First-principles data

When a 5-atom aluminum nucleus on the clean InP(110) surface (most stable 3D or vertical isomer) is calculated with r2SCAN+rVV10 (remark: may include a change of the surface itself), the shortest intracluster Al–Al distance is 2.54 Å, the shortest bond length to surface P is 2.37 Å, the sum of the Bader charges of the cluster atoms is 4.20 e, the total Hirshfeld spin moment of the cluster is 0.4 Bohr magnetons and the metal–support adhesion energy of the whole cluster, with the free cluster held in its adsorbed shape (positive if bound) is 7.09 eV. We ran r2SCAN+rVV10 on a 4-atom Al cluster on α-cristobalite SiO2(101) with 4.9 single silanols per nm² (lowest heaped or upright form) and found that its shortest intracluster Al–Al distance is 2.48 Å, its shortest bond length to surface O is 1.92 Å, its total Hirshfeld spin moment of the cluster is 0.0 Bohr magnetons and its metal–support adhesion energy of the whole cluster, with the free cluster held in its adsorbed shape (positive if bound) is 1.18 eV. We ran RPBE on Al_6 cluster adsorbed on Co(0001) (lowest-energy flat-lying configuration) and found that its shortest intracluster Al–Al distance is 2.69 Å, its shortest bond length to surface Co is 2.39 Å, its sum of the Bader charges of the cluster atoms is 3.93 e, its total Hirshfeld spin moment of the cluster is 0.6 Bohr magnetons and its metal–support adhesion energy of the whole cluster, with the free cluster held in its adsorbed shape (positive if bound) is 11.38 eV. We ran r2SCAN+rVV10 on a 6-atom aluminum nucleus on the clean ZrN(100) surface (lowest-energy flat-lying configuration) and found that its shortest intracluster Al–Al distance is 3.02 Å, its shortest bond length to surface N is 2.00 Å, its sum of the Bader charges of the cluster atoms is 1.24 e, its total Hirshfeld spin moment of the cluster is 0.0 Bohr magnetons and its metal–support adhesion energy of the whole cluster, with the free cluster held in its adsorbed shape (positive if bound) is 13.75 eV. When Al_5 cluster on the bare WC(0001) surface with W as the outermost layer (lowest-energy flat-lying configuration) is calculated with r2SCAN+rVV10, the shortest intracluster Al–Al distance is 2.62 Å, the shortest bond length to surface W is 2.64 Å, the sum of the Bader charges of the cluster atoms is 1.93 e, the total Hirshfeld spin moment of the cluster is 0.0 Bohr magnetons and the metal–support adhesion energy of the whole cluster, with the free cluster held in its adsorbed shape (positive if bound) is 12.90 eV. When a 1T-PtSe2-monolayer-supported Al5 cluster (most stable 3D or vertical isomer) is calculated with r2SCAN+rVV10, the shortest intracluster Al–Al distance is 2.62 Å, the shortest bond length to surface Se is 2.46 Å, the sum of the Bader charges of the cluster atoms is 4.13 e, the total Hirshfeld spin moment of the cluster is 0.0 Bohr magnetons and the metal–support adhesion energy of the whole cluster, with the free cluster held in its adsorbed shape (positive if bound) is 4.88 eV. When the clean distorted cubic TaN(100) surface with an adsorbed Al_3 cluster (lowest-energy flat-lying configuration) is calculated with GGA-PBEsol (remark: a soft, vacancy-free slab, unlike the real crystal), the shortest intracluster Al–Al distance is 2.98 Å, the shortest bond length to surface N is 1.94 Å, the sum of the Bader charges of the cluster atoms is 1.51 e, the total Hirshfeld spin moment of the cluster is 0.0 Bohr magnetons and the metal–support adhesion energy of the whole cluster, with the free cluster held in its adsorbed shape (positive if bound) is 7.53 eV. We ran r2SCAN+rVV10 on Al_4 on 2D hexagonal BN (monolayer) (lowest-energy flat-lying configuration) and found that its shortest intracluster Al–Al distance is 2.54 Å, its shortest bond length to surface N is 3.53 Å, its sum of the Bader charges of the cluster atoms is 0.09 e, its total Hirshfeld spin moment of the cluster is 2.0 Bohr magnetons and its metal–support adhesion energy of the whole cluster, with the free cluster held in its adsorbed shape (positive if bound) is 0.47 eV. When Al2 cluster adsorbed on Si(111) with 1 ML H (H to top Si atom ratio of 1:1) (lowest-energy flat-lying configuration) is calculated with r2SCAN+rVV10, the shortest intracluster Al–Al distance is 2.67 Å, the shortest bond length to surface H is 2.12 Å, the sum of the Bader charges of the cluster atoms is 0.96 e, the total Hirshfeld spin moment of the cluster is 0.4 Bohr magnetons and the metal–support adhesion energy of the whole cluster, with the free cluster held in its adsorbed shape (positive if bound) is 1.02 eV. We ran GGA-PBEsol on Al_5 cluster on the bare TiN(111) surface with Ti as the outermost layer (most stable 3D or vertical isomer) (remark: the slab's magnetism may be an artefact) and found that its shortest intracluster Al–Al distance is 2.58 Å, its shortest bond length to surface Ti is 2.60 Å, its sum of the Bader charges of the cluster atoms is -1.57 e, its total Hirshfeld spin moment of the cluster is 0.0 Bohr magnetons and its metal–support adhesion energy of the whole cluster, with the free cluster held in its adsorbed shape (positive if bound) is 11.16 eV. When a cluster of 3 Al atoms on a MoS2 monolayer (lowest-energy flat-lying configuration) is calculated with r2SCAN+rVV10, the shortest intracluster Al–Al distance is 2.64 Å, the shortest bond length to surface S is 2.40 Å, the sum of the Bader charges of the cluster atoms is 1.34 e, the total Hirshfeld spin moment of the cluster is 0.4 Bohr magnetons and the metal–support adhesion energy of the whole cluster, with the free cluster held in its adsorbed shape (positive if bound) is 1.72 eV. When Al_5 cluster adsorbed on Cu(100) (most stable 3D or vertical isomer) is calculated with r2SCAN+rVV10, the shortest intracluster Al–Al distance is 2.63 Å, the shortest bond length to surface Cu is 2.40 Å, the sum of the Bader charges of the cluster atoms is 3.46 e, the total Hirshfeld spin moment of the cluster is 0.0 Bohr magnetons and the metal–support adhesion energy of the whole cluster, with the free cluster held in its adsorbed shape (positive if bound) is 10.69 eV. We ran GGA-PBEsol on Al_5/β-Mo2N(001) (bare surface) (most stable 3D or vertical isomer) and found that its shortest intracluster Al–Al distance is 2.62 Å, its shortest bond length to surface N is 1.96 Å, its sum of the Bader charges of the cluster atoms is 2.17 e, its total Hirshfeld spin moment of the cluster is 0.0 Bohr magnetons and its metal–support adhesion energy of the whole cluster, with the free cluster held in its adsorbed shape (positive if bound) is 11.39 eV. We ran r2SCAN+rVV10 on a 5-atom Al cluster on Ru(0001), with a quarter layer of O in hcp hollows (2×2) (lowest heaped or upright form) (remark: the slab's magnetism may be an artefact) and found that its shortest intracluster Al–Al distance is 2.55 Å, its shortest bond length to surface O is 1.81 Å, its sum of the Bader charges of the cluster atoms is 4.51 e, its total Hirshfeld spin moment of the cluster is 0.4 Bohr magnetons and its metal–support adhesion energy of the whole cluster, with the free cluster held in its adsorbed shape (positive if bound) is 12.26 eV. We ran r2SCAN+rVV10 on Al_3 cluster adsorbed on Ag(111) (lowest-energy flat-lying configuration) and found that its shortest intracluster Al–Al distance is 2.70 Å, its shortest bond length to surface Ag is 2.62 Å, its sum of the Bader charges of the cluster atoms is 1.78 e, its total Hirshfeld spin moment of the cluster is 0.0 Bohr magnetons and its metal–support adhesion energy of the whole cluster, with the free cluster held in its adsorbed shape (positive if bound) is 5.40 eV. We ran r2SCAN+rVV10 on 6-atom Al cluster on the clean buckled-dimer Ge(100)-p(2×2) surface (lowest-energy flat-lying configuration) (remark: may include a change of the surface itself; the flat form isn't level) and found that its shortest intracluster Al–Al distance is 2.51 Å, its shortest bond length to surface Ge is 2.42 Å, its sum of the Bader charges of the cluster atoms is 4.40 e, its total Hirshfeld spin moment of the cluster is 0.0 Bohr magnetons and its metal–support adhesion energy of the whole cluster, with the free cluster held in its adsorbed shape (positive if bound) is 11.64 eV. When Al_6 cluster adsorbed on W(110) (lowest-energy flat-lying configuration) is calculated with r2SCAN+rVV10, the shortest intracluster Al–Al distance is 2.69 Å, the shortest bond length to surface W is 2.62 Å, the sum of the Bader charges of the cluster atoms is 3.66 e, the total Hirshfeld spin moment of the cluster is 0.0 Bohr magnetons and the metal–support adhesion energy of the whole cluster, with the free cluster held in its adsorbed shape (positive if bound) is 16.94 eV. When Al4 cluster on Al(111) (most stable 3D or vertical isomer) is calculated with r2SCAN+rVV10, the shortest intracluster Al–Al distance is 2.62 Å, the shortest bond length to surface Al is 2.64 Å, the total Hirshfeld spin moment of the cluster is 0.0 Bohr magnetons and the metal–support adhesion energy of the whole cluster, with the free cluster held in its adsorbed shape (positive if bound) is 6.44 eV. When a cluster of 4 Al atoms on a WSe2 monolayer (lowest-energy flat-lying configuration) is calculated with r2SCAN+rVV10, the shortest intracluster Al–Al distance is 2.61 Å, the shortest bond length to surface Se is 2.64 Å, the sum of the Bader charges of the cluster atoms is 0.89 e, the total Hirshfeld spin moment of the cluster is 0.0 Bohr magnetons and the metal–support adhesion energy of the whole cluster, with the free cluster held in its adsorbed shape (positive if bound) is 1.74 eV. We ran r2SCAN+rVV10 on a 5-atom Al cluster on hydroxylated α-Al2O3(0001), with 15.3 bridging OH per nm² (most stable 3D or vertical isomer) and found that its shortest intracluster Al–Al distance is 2.55 Å, its shortest bond length to surface O is 1.93 Å, its sum of the Bader charges of the cluster atoms is 0.41 e, its total Hirshfeld spin moment of the cluster is 1.0 Bohr magnetons and its metal–support adhesion energy of the whole cluster, with the free cluster held in its adsorbed shape (positive if bound) is 3.65 eV. We ran r2SCAN+rVV10 on a 3-atom Al cluster on bare NiSi(010), in the setting Pnma, whose b is the shortest axis (lowest-energy configuration found, surface reaction allowed) (remark: may include a change of the surface itself; it reacts with the surface, and a lower structure may well be missing; the thin slab distorts; the surface is metastable, as it has a lower form) and found that its shortest intracluster Al–Al distance is 3.12 Å, its shortest bond length to surface Ni is 2.34 Å, its sum of the Bader charges of the cluster atoms is 4.47 e, its total Hirshfeld spin moment of the cluster is 0.0 Bohr magnetons and its metal–support adhesion energy of the whole cluster, with the free cluster held in its adsorbed shape (positive if bound) is 10.29 eV. We ran r2SCAN+rVV10 on Al_3 cluster adsorbed on Mo(110) (most stable 3D or vertical isomer) and found that its shortest intracluster Al–Al distance is 2.53 Å, its shortest bond length to surface Mo is 2.56 Å, its total Hirshfeld spin moment of the cluster is 0.0 Bohr magnetons and its metal–support adhesion energy of the whole cluster, with the free cluster held in its adsorbed shape (positive if bound) is 7.36 eV. When Al_6 cluster adsorbed on Ti(0001) (most stable 3D or vertical isomer) is calculated with GGA-PBEsol (remark: the program warned about an electronic state; the slab's magnetism may be an artefact), the shortest intracluster Al–Al distance is 2.61 Å, the shortest bond length to surface Ti is 2.66 Å, the total Hirshfeld spin moment of the cluster is 0.0 Bohr magnetons and the metal–support adhesion energy of the whole cluster, with the free cluster held in its adsorbed shape (positive if bound) is 12.89 eV. We ran r2SCAN+rVV10 on a 5-atom Al cluster on Pt(111) (lowest heaped or upright form) (remark: the program warned about an electronic state) and found that its shortest intracluster Al–Al distance is 2.60 Å, its shortest bond length to surface Pt is 2.38 Å, its sum of the Bader charges of the cluster atoms is 5.43 e, its total Hirshfeld spin moment of the cluster is 0.4 Bohr magnetons and its metal–support adhesion energy of the whole cluster, with the free cluster held in its adsorbed shape (positive if bound) is 16.11 eV.